cubic GaP, pair made of a Ga vacancy defect and a Si-on-Ga substitution, charge -1, spin 1/2, about C1 symmetry, nucleus: P with 4 Ga at 2.36 to 2.38 Å, 3.84 Å from the atom with the most spin, the lower in isotropic coupling's size of 2 such | DFT-HSE06 (remark: the isotropic part lacks core polarization) | ³¹P isotropic hyperfine interaction a$_{iso}$ 38.7 MHz | b(³¹P) (A∥ = a + 2b) 16.6 MHz
amorphous oxide with a metal composition of In:Ga:Zn = 1:3:6, Zn atom (bonded to 4 O; 3.24 Å from the defect) at an O vacancy (charge 0; the missing O was bonded to 3 In and 1 Zn; nearest metals In at 2.0 Å, Zn at 2.4 Å, In at 2.5 Å, In at 2.5 Å and In at 3.0 Å) | LAK on r2SCAN geometries (remark: such values missed their lab check; a learned potential made the glass; it may ionize in a larger cell) | C_Q (e²qQ/h) of ⁶⁷Zn 20.8 MHz
gaseous MoCl(NCMe)2, name: bis(acetonitrile)chloromolybdenum | ωB97X-D3(BJ) | molybdenum–nitrogen distance (centre to ligand) 1.974 Å | chlorine–molybdenum–nitrogen angle 121 ° | N-Mo-N bond angle 115 °
non-crystalline In-Zn oxide of metal composition In:Zn = 1:3, O atom (neighbours Zn at 1.91 Å (which has 3 O), Zn at 1.97 Å (4 O), Zn at 2.02 Å (4 O), Zn at 2.03 Å (4 O); 2.91 Å from the defect) at an O vacancy holding one H (charge +1; as H on metal; the missing O was bonded to 1 In and 3 Zn; nearest metals Zn at 1.8 Å, Zn at 2.0 Å, In at 2.4 Å, Zn at 2.5 Å and Zn at 3.0 Å) | DFT-r2SCAN (remark: not checked against measurements; a learned potential made the glass; without the cell's charged background, about 0.2 eV higher per unit of positive charge; with the core hole its sign may differ) | O 1s binding energy shift in the initial-state approximation, relative to the O mean in the pristine film 0.28 eV | initial-state O 1s core-level binding energy shift relative to the same atom in the defect-free structure 0.37 eV